Computed values

tetragonal Ca₂As [I4/mmm] by r2SCAN+rVV10 => energy of formation -1.13 eV/atom
hexagonal Zr₃Ti₂Rh₃ [P6₃/mcm] by r2SCAN => energy of formation -0.69 eV/atom